According to HSE06@PBE, monoclinic Si₂GeN₄ in P2₁/m has a computed largest energy gap near the Fermi level of 5.229 eV and a computed E_gap (HOMO-LUMO) of 5.229 eV.

At the PBE+D3 level, monoclinic In₃Ga₃P₂As₄ in P2 shows a computed E_gap (HOMO-LUMO) of 0.029 eV.

At the PBEsol level, the (10-10) surface of ZrN in P63/mmc (11.0 Å film) shows a N(E) within ~0.2 eV of EF of 0.410 states/eV per atom.

According to RPBE+D3, the point defect V_{Te}× (site 4 of 4) in monoclinic BiSb₃S₂Te₄ in Cm (30-atom simulation cell, with respect to the elemental phases) (remark: doubtful: it includes the strain energy of another functional's geometry) has an E_f of 1.4 eV.